With a mean-field microkinetic model on optB88-vdW//rev-vdW-DF2 (worse than guessing on published processes), we obtain for thermal ALD of NiSi2 on Si-terminated NiSi2(111) from Ni(EtCp)2, then SiH3CH3 (doses: 10 Pa for 2 s then 100 Pa for 10 s, with 5 s purges) (remark: this model missed its lab check; growth from the precursor alone may be false; the model has no sink for the precursor's carbon, so any that stays limits growth; saturation is unsure, as dense layers rebuild the surface; no growth of NiSi2, with solid C favoured; that may be false, as this functional puts deposition too far uphill) a net Ni atom uptake per ALD cycle at 300 °C of 0.14 atoms/nm² and a net Si atom uptake per ALD cycle at 300 °C of 0.28 atoms/nm².
With r2SCAN, we obtain for an O vacancy with added NH near the interface of monoclinic HfO2(001) on amorphous SiO2 (0.7 Å into the monoclinic HfO2 from interface 1) (remark: one site in one model; the passivant doesn't stay bonded at the defect; the same calculation in HSE06 missed its lab check) a thermodynamic transition level ε(+3/+2) referenced to the valence band maximum of monoclinic HfO<sub>2</sub> of 0.81 eV and a thermodynamic transition level ε(0/-2) referenced to the valence band maximum of monoclinic HfO<sub>2</sub> of 4.02 eV.
With r2SCAN+rVV10, we obtain for a short-circuited Cr(001)/PbZr<sub>0.5</sub>Ti<sub>0.5</sub>O<sub>3</sub>(001)/Cr(001) capacitor with a tetragonal P4mm film (17 cation planes thick, ending in PbO, ordered alloy, bcc Cr strained to fit the film, abrupt single-domain model, at the interface that the polarization points toward) (remark: not checked against measurements) an interfacial separation (outermost film cations to first electrode plane) of 2.23 Å, a rumpling of the electrode's first atomic plane of 0.61 Å, a total Bader charge in the interface-side half of the electrode slab of 2.21 e/nm², an average Bader charge per O atom in the film's outermost O layer of -1.26 e and a Δz<sub>max</sub> of the film's O beyond its outermost cations of 0.06 Å.
With HSE06, we obtain for the point defect Rh<sub>Hf</sub> in hafnium zirconate (HfZrO<sub>4</sub>) (Cmmm, #65) a nearest-neighbour Rh–O distance, charge state -2 of 2.10 Å, an off-center distance of the Rh dopant, charge state -2 of 0.00 Å, a nearest-neighbour Rh–O distance, charge state -3 of 2.21 Å, an off-center distance of the Rh dopant, charge state -3 of 0.00 Å, a nearest-neighbour Rh–O distance, charge state -5 of 1.98 Å and an off-center distance of the Rh dopant, charge state -5 of 1.28 Å.
Calculations on CH<sub>3</sub>C(O)O* on Pt(111) with RPBE//rev-vdW-DF2 (remark: the same calculation in rev-vdW-DF2 missed its lab check) yield a ΔE<sub>form</sub> with CH<sub>4</sub>, H<sub>2</sub>O and H<sub>2</sub> gases as the energy reference of 3.09 eV.
With PBEsol on rescaled r2SCAN geometries, we obtain for the point defect F<sub>i</sub> in hexagonal niobium diboride (NbB<sub>2</sub>) (P6/mmm, #191) (in equilibrium with HF and H<sub>2</sub> at 1 bar each, compound phases excluded) (remark: not checked against measurements; the real crystal is probably full of vacancies, unlike this ideal one) a base-10 logarithm of the solid solubility of fluorine at 100 °C in atoms per matrix atom of -90.1, a base-10 logarithm of the solid solubility of fluorine at 400 °C in atoms per matrix atom of -52.1 and a base-10 logarithm of the solid solubility of fluorine at 800 °C in atoms per matrix atom of -34.4.
Calculations on gaseous BCl2(Me-amd) (name: dichloro(N,N'-dimethylacetamidinato)borane) with binary-encounter-Bethe (BEB) theory on G0W0 levels//ωB97X-D3(BJ) (remark: not checked against measurements) yield a 70 eV total electron ionisation (EI) cross-section of 24.0 Å², a 100 eV total electron ionisation (EI) cross-section of 23.3 Å², a 200 eV total electron ionisation (EI) cross-section of 18.3 Å², a 500 eV total electron ionisation (EI) cross-section of 10.6 Å² and a 1000 eV total electron ionisation (EI) cross-section of 6.42 Å².
Calculations on the aqueous cleavage of the Si-O bond of Si(OSiH3)F2-OSiH3 (a cluster model of SiO2) by F⁻ (1 further explicit water, etchant at 1 mol/L, associative path) with ωB97M-V/C-PCM//B3LYP-D4 (remark: this method missed its lab check; with so few waters the separated reactants lie too high, so the etchant seems too reactive) yield a G<sub>rel</sub> of the reactant complex (RC) at 25 °C, with the infinitely separated reactants set to zero of 19.2 kJ/mol, a ΔG<sub>TS1</sub> relative to the sum of the isolated reactants (Si–F bond making, T = 25 °C) of 35.6 kJ/mol, a ΔG for forming the first intermediate, an adduct, from the separate reactants at 25 °C of -49.8 kJ/mol, a Gibbs energy ΔG of the 2nd intermediate (addition complex) relative to the infinitely separated reactants at 25 °C of -22.2 kJ/mol, a ΔG(isolated reactants → TS3) at 25 °C with Si-O bond breaking and H transfer in TS3 of 32.8 kJ/mol and a G(product complex) − G(separated reactants) at 25 °C of -43.6 kJ/mol.